{"formula": "In2GaP2As", "sg": "Cm", "xc": "PBEsol", "formation energy [eV atom⁻¹]": -0.24}
{"formula": "AuCuIn2Te4", "sg": "No. 82", "xc": "PET-OMat-S+D3(BJ) (machine-learned potential)", "formation energy [eV atom⁻¹]": -0.17}